Compound, Space group, Method, Theoretical band gap [eV], lab value
BaGa2SnSe6, "P1, #1", HSEsol, 2.5, "BaGa2SnSe6 (trigonal, R3): band gap = 1.95 eV"
YCoI4F, "P-42c, #112", r2SCAN+U, 2.4, -
BaZn2BiP, "Pnma, #62", hybrid DFT (HSE06), 0.1, -
Zr3Ir3BiSb2, P3m1, hybrid DFT (HSE06), 1.8, -
CsCdAs, "P4/nmm, #129", r2SCAN+rVV10, 0.5, -
LaAgOS, P4/nmm, hybrid DFT (HSE06), 2.4, -
Ti4NiCu, P4/mmm, DFT (r2SCAN), 0.0, -
sodium persulfate, "P-1, #2", hybrid DFT (HSE06), 6.3, -
In2AsP, P-4m2, HSEsol, 0.9, -
Tl3BS3, C2/c, hybrid DFT (HSE06), 2.2, -
disulfur dibromide, "Aea2, #41", hybrid DFT (HSE06), 2.9, -
CaCu2S2, "P-3m1, #164", HSE06 with spin-orbit coupling, 2.4, -